compound & space group & system & method & remark & defect formation energy [eV] \\
\hline
wurtzite GaN & - & neutral nitrogen interstitial, 36-atom simulation cell, N-rich chemical potentials & LDA & doubtful: it includes the strain energy of another functional's geometry & 3.92 \\
ordered HgTe0.5Se0.5 & P-4m2, tetragonal & neutral hydrogen interstitial defect, 32-atom supercell, referenced to the pure elements & GGA-PBE & - & 0.60 \\